DFT results

We ran DFT-LDA on orthorhombic silicon disulfide and found that its calculated band gap is 2.4 eV.